Calculated properties

hybrid DFT (HSE06) predicts that a missing oxygen atom with 2 added hydrogen atoms near the interface of o-Hf<sub>0.5</sub>Zr<sub>0.5</sub>O<sub>2</sub>(100) on a-SiO<sub>2</sub> (a-SiO<sub>2</sub> side of interface 1, d = 5.7 Å) (remark: one site in one model; a metastable level; the passivant doesn't stay bonded at the defect; includes a wider rearrangement of the stack; this method missed its lab check) has a transition level above valence band of orthorhombic Hf0.5Zr0.5O2 (+4/+3) of 1.76 eV.